DFT results

Within SevenNet-0+D3(BJ) (machine-learned potential), ZrTi₃S₄O₄ in Cm, no. 8 (remark: doubtful: the cell and its end members may not have kept one structure) is found to have an energy of mixing ΔE_mix (reference states: ZrTi₃O₈ and ZrTi₃S₈, both in space group Cm) of 89.06 meV per atom.